potassium bismuth titanium oxide (KBiTi2O6) in P4/mmm, no. 123, same cell size and shape as KBiHf2O6; DFT-r2SCAN (remark: doubtful); mh* (harmonic average over directions) 1.687 m₀
Li2BiSbO6 in R3, +1.6% biaxial strain in the (0001) plane; DFT-PBEsol (remark: doubtful); mh* (harmonic average over directions) 3.354 m₀
ordered Ge0.5Si0.5O2 in I-4, no. 82, -2.4% (110) biaxial strain; revTPSS (remark: doubtful); mh* (harmonic average over directions) 3.682 m₀
ordered Mo0.75W0.25S2 in Imm2, no. 44, uniaxial [001] strain of +1.5%, laterally clamped; DFT-PBE; mh* (harmonic average over directions) 0.654 m₀
TiSi2O6 in C2, no. 5, -1.2% strain applied along the [010] axis; DFT-PBE; mh* (harmonic average over directions) 2.721 m₀; strain energy per atom 0.543 meV per atom; longitudinal stress in uniaxial tension (+) or compression (−) -0.606 GPa
CsY2CAs in P4mm, no. 99; DFT-PBE (remark: doubtful); mh* (harmonic average over directions) 0.665 m₀
Ba2YNbO6 in Fm-3m, +2% biaxial strain in the (111) plane, other dimensions held; rev-vdW-DF2 (remark: doubtful: the result may have an error that comes from the set-up or the analysis); mh* (harmonic average over directions) 1.442 m₀
yttrium scandium gallium nitride (YSc2Ga2N5) in R-3m, no. 166; DFT-PBE; mh* (harmonic average over directions) 0.634 m₀
Cd5ZnSSe5 in Cm, no. 8, -1.2% strain applied along the [010] axis; LAK; mh* (harmonic average over directions) 0.327 m₀
cadmium mercury fluoride (Cd2HgF6) in C2/c, no. 15; DFT-PBEsol (remark: doubtful); mh* (harmonic average over directions) 5.657 m₀
tin tungsten oxide (SnWO5) in Pmc21, no. 26; DFT-PBE (remark: doubtful); mh* (harmonic average over directions) 3.562 m₀
Na3PO4 in I-42m; RPBE+U (remark: doubtful); mh* (harmonic average over directions) 7.206 m₀